When gaseous AlH3(NHMe2)⁺ (doublet, cation of: (dimethylamine)trihydridoaluminium) is calculated with ωB97X-D3(BJ), the max Hirshfeld ρ<sub>spin</sub> (one lone H on the central Al) is 0.33 and the Hirshfeld spin population on the dimethylamine ligand is 0.03. When gaseous AlH3(OH2)⁺ (doublet, cation of: aquatrihydridoaluminium) is calculated with ωB97X-D3(BJ), the max Hirshfeld ρ<sub>spin</sub> (one lone H on the central Al) is 0.34 and the Hirshfeld spin population on the aqua ligand is 0.02. We ran ωB97X-D3(BJ) on gaseous AlH3(AsH3)⁺ (doublet, cation of: (arsine)trihydridoaluminium) and found that its max Hirshfeld ρ<sub>spin</sub> (one lone H on the central Al) is 0.30 and its Hirshfeld spin population on the arsine ligand is 0.03.